Within r2SCAN+rVV10, FeMnMgS₃ (P4/nmm, No. 129) is found to have a net magnetization of 0.00 μB per atom.